| Crystal | Symmetry | Case | Method | Remark | Highest optical phonon frequency at Γ [cm-1] |
|---|---|---|---|---|---|
| magnesium scandium sulfide thiospinel | - | uniaxial strain ε = +3% along [001] | DFT-PBEsol | without LO-TO splitting | 360 |
| Zn4InAlO7 | P6_3/mmc | - | MACE-MPA-0 (machine-learned potential) | without LO-TO splitting | 603 |